Calculated properties

Formula, Case, Functional, Remark, Principal ¹¹⁹Sn hyperfine value (smallest in size) [MHz], Principal ¹¹⁹Sn hyperfine value (middle in size) [MHz], Principal ¹¹⁹Sn hyperfine value (largest in size) [MHz]
cassiterite (SnO2), "point defect Al_{Sn}, charge +1, spin 1, about C1 symmetry, nucleus: Sn with 6 O at 2.03 to 2.25 Å, 2.25 Å from the atom with the most spin, mean of 2 alike", HSE06, the isotropic part lacks core polarization, 48.3, 50.2, 56.6